Simulation summary

Q: What does DFT (PBEsol) give for the band of the N-H stretch of NH bonded to Hf and N (one mode per cell) at the reacting site after the step O-HfCl3* + Me2NNH2 → O-HfCl2(NHNMe2)* + HCl (earlier: HfCl4 binds at O-H and loses Cl as HCl) on Q³ α-cristobalite SiO₂(101) surface (4.9 SiOH nm⁻²) (1.6 nm² cell) (remark: not checked against measurements; the product may have lower forms)?
A: The surface-normal component of the infrared intensity per cell is 2.8 km/mol.

Q: What does DFT (PBEsol) give for the band of the antisymmetric deformation of SiH3 bonded to Si (2 modes per cell) at the reacting site after the step SiH3CH3(g) → SiH3* + CH3* (at the two atoms of one dimer (bare Si and bare Si)) on otherwise H-passivated Si(001)-(2×1) surface (2.4 nm² cell) (remark: not checked against measurements; the product may have lower forms; rough, from few k-points)?
A: The in-plane IR intensity per cell (x + y) is 120 km/mol.

Task: estimate the r2SCAN+rVV10 result for the band of the Hf-O stretch of OH bonded to two Hf (the higher in wavenumber of 2 such; 2 modes per cell) at the reacting site after the step O-HfCl3* + H2O → O-HfCl2(OH)* + HCl (earlier: HfCl4 binds at O-H and loses Cl as HCl) on HfO₂ (amorphous, surface OH: 6.7 nm⁻²) (1.2 nm² cell) (remark: not checked against measurements; one small patch, and a learned potential made the glass; the product may have lower forms; less sure, as it couples to atoms that were held).
Answer: surface-normal component of the infrared intensity per cell 26 km/mol

Task: estimate the DFT (PBEsol) result for the band of the up-and-down vibration of H bonded to three Cu (one mode per cell) at the reacting site after the step EtSH → SEt* + H* (EtSH dissociates at a bond to H) on pristine Cu(111) slab (0.9 nm² cell) (remark: not checked against measurements; the product may have lower forms).
Answer: surface-normal component of the infrared intensity per cell 0.3 km/mol

Task: estimate the DFT (PBEsol) result for the band of the antisymmetric Ru-O stretch of O bonded to Hf and three Ru (2 modes per cell) at the reacting site after the step Hf(NMe2)4 → Hf(NMe2)3* + NMe2* on p(2×2)-O on Ru(0001) at a quarter monolayer in hcp hollows (1.0 nm² cell) (remark: not checked against measurements; the product may have lower forms).
Answer: surface-normal component of the infrared intensity per cell 0.5 km/mol

Q: What does rev-vdW-DF2 give for the band of the C-C stretch of CH bonded to two C and Mo (mixed with the bend of CH bonded to two C and Mo; bend of CH bonded to two C and two Mo; the 3rd highest in wavenumber of 3 such; one mode per cell) at the reacting site after the step aniline → NHPh* + H* (aniline dissociates at a bond to H) on pristine Mo(110) slab (1.1 nm² cell) (remark: not checked against measurements; the product may have lower forms)?
A: The surface-normal component of the infrared intensity per cell is 0.8 km/mol.

Q: What does r2SCAN+rVV10 give for the band of the Si-H stretch of SiH2 bonded to N and O (the lower in wavenumber of 2 such; one mode per cell) at the reacting site before the step O-H* + O-SiH2(NEt2)* → (O)2SiH2* + HNEt2 (earlier: SiH2(NEt2)2 binds at O-H and loses NEt2 as HNEt2) on InGaZnO₄ (amorphous, surface OH: 6.9 nm⁻²) (1.2 nm² cell) (remark: not checked against measurements; one small patch, and a learned potential made the glass)?
A: The surface-normal component of the infrared intensity per cell is 47 km/mol.

Task: estimate the rev-vdW-DF2 result for the band of the bend of NH bonded to two Si (5 modes per cell) at the reacting site before the step N-H* + HfCl4 → N-HfCl3* + HCl on β-Si3N4(10-10) with 4.5 NH2 and 4.5 NH per nm² (1.3 nm² cell) (remark: not checked against measurements).
Answer: surface-normal component of the infrared intensity per cell 2.2 km/mol